Computed values

r2SCAN meta-GGA gives Y2Sc5GaN8 (P4/mmm) (+2% biaxial strain in the (001) plane) a volume of 12.4 Å³ per atom. DFT-LDA gives Rb2Te (P63/mmc) (at 3 GPa) a volume of 33.6 Å³ per atom. r2SCAN meta-GGA gives MgZnO₂ (P4̄m2) (biaxial ε∥ = -3%, (001) plane) a volume of 11.6 Å³ per atom. PET-OMat-S (machine-learned potential) gives ZrTiGe₂Si₂ (C2) (biaxial ε∥ = +2%, (001) plane) a volume of 17.0 Å³ per atom. r2SCAN meta-GGA gives Tl₂TiF₆ (P3̄m1) a volume of 16.0 Å³ per atom. PET-OMat-S (machine-learned potential) gives ThCoGa₄ (Cmcm) a volume of 18.1 Å³ per atom. MACE-MPA-0 (machine-learned potential) gives MgHgH₃F (Amm2) a volume of 12.6 Å³ per atom. PET-OMat-S+D3(BJ) (machine-learned potential) gives Lu₂HgS₄ (Fd3̄m) a volume of 23.9 Å³ per atom.